Computed values

Q: What does HSE06+D3(BJ) give for an ultrathin sheet of Al3B5N5P3 (space group Cm, no. 8) (layer count 2) (remark: doubtful: the cell may not be fully relaxed)?
A: The E_vac − E_CBM is 3.86 eV.

Task: estimate the DFT-HSE06 result for a (001)-oriented surface of RuInO4 (space group P2/c, no. 13) (film thickness 10.4 Å) (remark: not the ground state).
Answer: E_vac − E_CBM 5.05 eV

Task: estimate the r2SCAN+D3(BJ)-ATM result for a sheet of ZrSSe (space group Pmn21) (5 layers) (remark: doubtful).
Answer: E_vac − E_CBM 5.19 eV

Q: What does DFT-HSE06 give for a (100)-oriented surface of Ba2CdBi2 (space group Cmc21, no. 36) (film thickness 5.0 Å)?
A: The E_vac − E_CBM is 1.67 eV.

Task: estimate the DFT-r2SCAN result for a (11-20)-oriented surface of Cs5CuBi2 (space group R-3m, no. 166) (film thickness 9.7 Å).
Answer: E_vac − E_CBM 1.91 eV

Task: estimate the DFT-r2SCAN result for a (100)-oriented surface of Pb5SSe4 (space group I4/m, no. 87) (film thickness 9.6 Å).
Answer: E_vac − E_CBM 3.46 eV

Task: estimate the DFT-r2SCAN result for a (11-20)-oriented surface of SrHOCl (space group P63mc, no. 186) (film thickness 10.3 Å).
Answer: E_vac − E_CBM 1.11 eV

Q: What does DFT (LDA) give for a (100)-oriented surface of CdAs2 (cadmium diarsenide) (space group Pna21, no. 33) (film thickness 10.3 Å)?
A: The E_vac − E_CBM is 3.73 eV.

Task: estimate the r2SCAN+D4 result for an ultrathin sheet of Ga6Te4SeS (space group Cm, no. 8) (layer count 2) (remark: doubtful).
Answer: E_vac − E_CBM 3.78 eV

Task: estimate the rVV10 result for an ultrathin sheet of HfZr2TiS8 (space group Pm, no. 6) (layer count 2).
Answer: E_vac − E_CBM 5.74 eV

Q: What does optB88-vdW give for a (100)-oriented surface of K2CdCl4 (space group C2/m, no. 12) (film thickness 11.5 Å)?
A: The E_vac − E_CBM is 2.74 eV.

Q: What does DFT-r2SCAN give for the (001) surface of SC16 GaAs (space group Pa-3) (10.4 Å film)?
A: The E_vac − E_CBM is 4.14 eV.
Measurements on GaAs (F-43m) find an electron affinity of 4.07 eV (p-type).

Task: estimate the HSEsol result for a neutral Te vacancy in a sheet of AlGeTe3 (40-atom cell).
Answer: E_vac − E_CBM 4.04 eV

Task: estimate the HISS+SOC result for a (001)-oriented surface of IrInO4 (space group P2/c, no. 13) (film thickness 5.3 Å) (remark: doubtful).
Answer: E_vac − E_CBM 5.44 eV

Task: estimate the TASK result for an ultrathin sheet of ZrPt2S2Se4 (space group Cm, no. 8) (layer count 4) (remark: doubtful).
Answer: E_vac − E_CBM 4.86 eV

Task: estimate the DFT-PBEsol result for the (11-20) surface of InSnBr3 (space group R3c) (8.0 Å film).
Answer: E_vac − E_CBM 3.49 eV